crystal & symmetry & functional & result \\
\hline
MgZr3Zn4 & I4/mmm & r2SCAN & shear modulus μ 47.7 GPa; elastic modulus 124 GPa; Poisson's ratio σ 0.30; D$_{calc}$ 6.49 g/cm3; incompressibility K 101 GPa; Ranganathan–Ostoja-Starzewski anisotropy index 1.9 \\
Rb$_{6}$Au$_{3}$ICl$_{2}$ & C2/m & r²SCAN+rVV10 & iodine electric field gradient (V$_{zz}$) 2.31 ×10²¹ V/m²; electric field gradient asymmetry η at the iodine nucleus 0.94; magnitude of the I quadrupole coupling constant 38.4 MHz; max. NQR freq. (I) 10.3 MHz; chlorine electric field gradient (V$_{zz}$) -0.33 ×10²¹ V/m²; electric field gradient asymmetry η at the chlorine nucleus 0.69 \\
Cs$_{2}$TlPu$_{3}$O$_{12}$ & C2/m & r2SCAN & nearest-neighbour bond length d(Pu–O) 1.79 angstrom; nearest-neighbour bond length d(Tl–O) 2.01 angstrom; nearest-neighbour bond length d(Cs–O) 3.15 angstrom \\
BaAgIn$_{2}$Sn & I4mm & r2SCAN & nearest-neighbour bond length d(Ag–Sn) 2.79 angstrom; nearest-neighbour bond length d(Ag–In) 2.85 angstrom; nearest-neighbour bond length d(Ba–Sn) 3.65 angstrom \\
Rh2HfGe & Cmcm & r2SCAN & real part of the dielectric constant at a wavelength of 633 nm 7.3; imaginary relative permittivity (2nk) at 633 nm 17 \\
La$_{4}$GeTe$_{3}$ & Cmmm & r²SCAN+rVV10 & mean Bader atomic volume of lanthanum 24.6 Å3; mean Bader atomic volume of germanium 38.1 Å3; mean Bader atomic volume of tellurium 42.9 Å3 \\
Cu4Zn5 & I4/mmm & r2SCAN & electronic DOS at the Fermi energy 0.24 per eV per atom \\
GaSnCl$_{3}$ & R-3 & r²SCAN+rVV10 & theoretical spin-orbit-corrected direct band-gap energy 3.36 eV \\